Calculated properties

Within PET-OMat-S (machine-learned potential), Bi in P4/nmm (at 1.5 GPa) (remark: without LO-TO splitting) is found to have a highest phonon wavenumber at q = 0 (without LO–TO splitting) of 57 cm-1. In the lab, Bi (A7, R-3m) at ambient pressure shows a highest zone-centre phonon of 2.9 THz (A1g mode, pump-probe coherent phonon).
tetragonal Ni3Pt3Mn2 in P4mm was studied in LDA, where its density of states within about 0.2 eV of the Fermi energy equals 1.142 states/eV per atom, its spin polarization ratio near the Fermi energy equals 24.18 % and its maximum site-projected spin moment equals 3.305 μ_B.